Compound  Symmetry  Theory  Result
FeCoP6 (iron cobalt phosphide)  C2/m  r2SCAN  ρλ along the worst axis 347 ×10⁻¹⁶ Ω m²
FeNb2O6 (iron(II) niobate)  P21/c  r²SCAN+U  nearest-neighbour bond length d(Nb–O) 1.79 angstrom; nearest-neighbour bond length d(Fe–O) 2.03 angstrom
BeTe  P-3m1  r²SCAN+rVV10  nearest-neighbour bond length d(Be–Te) 2.45 angstrom
Y2InN (yttrium indium nitride)  R-3m  r2SCAN  yttrium 4d density of states at the Fermi energy per eV per yttrium atom 0.76; indium 5s density of states at the Fermi energy per eV per indium atom 0.034; indium 5p density of states at the Fermi energy per eV per indium atom 0.39; nitrogen 2p density of states at the Fermi energy per eV per nitrogen atom 0.051
Rb2NpO4 (rubidium neptunium oxide)  I4/mmm  r²SCAN shifted to the HSE06 gap  no(589 nm) 1.95; c-axis refractive index at 589 nm 1.93
HfZrN2  P63/mmc  r2SCAN  g(EF) 0.061 per eV per atom
Sr3Pd2Ga4 intermetallic  C2/m  r2SCAN  atomic volume 24.8 Å3/atom
SrCaAgSi3 (strontium calcium silver silicide)  Fmmm  r2SCAN  free-carrier plasma frequency 1.81 eV; rms band velocity at the Fermi level 5.04 ×10⁵ m/s; resistivity–mean free path product (ρλ) 76.9 ×10⁻¹⁶ Ω m²; ωp,min 1.42 eV; highest plasma frequency ωp in any direction 2.10 eV; electrical resistivity times electron mean free path (ρ·λ) for transport along the best axis 59.0 ×10⁻¹⁶ Ω m²
Sr2In5Sn4 intermetallic  C2/m  r2SCAN  strontium 4d density of states at the Fermi energy per eV per strontium atom 0.25; indium 5s density of states at the Fermi energy per eV per indium atom 0.11; indium 5p density of states at the Fermi energy per eV per indium atom 0.22; tin 5s density of states at the Fermi energy per eV per tin atom 0.049; tin 5p density of states at the Fermi energy per eV per tin atom 0.40
HfPtGa intermetallic  P-62c  r2SCAN  average Bader charge of Hf 1.82 e; average Bader charge of Pt -1.94 e; average Bader charge of Ga 0.12 e
Rb2As2P  Fmmm  r²SCAN+rVV10  arsenic electric field gradient (Vzz) -19.7 ×10²¹ V/m²; electric field gradient asymmetry η at the arsenic nucleus 0.63; modulus of the arsenic nuclear quadrupole coupling e²Qq/h 148 MHz; frequency of the uppermost As NQR line 78.9 MHz; phosphorus electric field gradient (Vzz) -7.18 ×10²¹ V/m²; electric field gradient asymmetry η at the phosphorus nucleus 0.84
SrTiTaIr2  I-4m2  r2SCAN  number of electrons in occupied 3d states per Ti atom 2.9; barycentre of the filled part of the Ti 3d band referenced to the Fermi energy -2.21 eV; number of electrons in occupied 5d states per Ta atom 4.0; barycentre of the filled part of the Ta 5d band referenced to the Fermi energy -2.65 eV; number of electrons in occupied 5d states per Ir atom 8.0; barycentre of the filled part of the Ir 5d band referenced to the Fermi energy -3.32 eV